First-principles data

isolated neutral Cu–Re atom pair, energy: CM frame, scattering: classical, potential: repulsive part, state: lowest found; scalar-relativistic PBE0 (remark: not checked against measurements); MTCS at 100 eV 4.21 Å²; MTCS at 300 eV 2.73 Å²; MTCS at 1000 eV 1.59 Å²; MTCS at 3000 eV 0.901 Å²